Simulation summary

Compound & Space group & Theory & Smallest direct energy gap from single-shot GW with r²SCAN orbitals and eigenvalues [eV] & Offset of the smallest direct gap above the band gap in G0W0 starting from r2SCAN [eV] \\
\hline
Li2TiF6 & #136 & G0W0@r2SCAN & 9.03 & 0.00 \\